Computed values

ZrHf2S2Se4 (P3m1)
functional: HSE06+D3(BJ)
calculated lowest direct band-gap energy E_dir: 1.647 eV
hole eff. mass (directional harmonic avg.): 0.275 m_e
arithmetic mean of the Voigt and Reuss shear moduli: 32.29 GPa
Young's modulus E in the Hill approximation: 77.87 GPa
stiffness matrix element C11: 139.5 GPa
stiffness matrix element C12: 26.23 GPa